DFT results

Formula; Symmetry; System; Method; Remark; Calculated E_g^dir [eV]; experimental value
ordered SnZr₀.₅Ti₀.₅O₃; Pmm2, No. 25; -; HSE06; doubtful: the step to a band edge, which was taken from another method's bands, may not hold here; 2.859; -
OsSnO; Pmn2₁, No. 31; -; GW (G0W0 from PBE); -; 0.629; -
ReO3-type WO₃; -; (001) plane strained biaxially by +0.5%; r2SCAN; -; 2.006; unstrained WO3 (P21/c): smallest direct gap = 3.5 eV (direct optical gap, photoelectrochemical)
Y₃Sc₂BN₆; P2/m, No. 10; -; LDA; -; 0.214; -
anatase TiO2; I41/amd; -; GW (G0W0 from PBE); -; 3.843; smallest direct gap = 3.5 eV (anatase)
Ta₂S₅; Pmmn, No. 59; -; HSE06@PBE; -; 2.066; -
hexagonal WSi2; P6222; -; HSE06; -; 1.152; -
CdI2-type MgI₂; P-3m1, No. 164; shear strain of +1.12% between the [1-100] and [11-20] directions; HSE06@PBE; -; 4.738; -